Computed values

| crystal | symmetry | case | method | remark | isotropic hyperfine coupling constant of ¹⁷⁷Hf [MHz] | ¹⁷⁷Hf dipolar HFC A_dip (A∥ = A_iso + 2A_dip) [MHz] |
|---|---|---|---|---|---|---|
| ferroelectric orthorhombic hafnium(IV) oxide | - | Hᵢ-Al_Hf, charge -1, spin 1/2, about C1 symmetry, nucleus: Hf with 7 O at 2.05 to 2.23 Å, 3.44 Å from the atom with the most spin | DD-PBE0 on HSE06 geometries | hardly checked against measurements for such a metal; this charge is never the stable one; the electron may be partly the host's own; the orbital term is left out, and may be large; the isotropic part lacks core polarization | 31.7 | -0.94 |
| HfZrO4 | Pc | Y on Zr's site, polar orthorhombic phase, Hf and Zr in alternate (001) planes, charge +1, spin 1, about C1 symmetry, nucleus: Hf with 7 O at 2.05 to 2.22 Å, 3.69 Å from the atom with the most spin | HSE06 | a lower, rearranged state exists; the isotropic part lacks core polarization | -11.1 | 0.35 |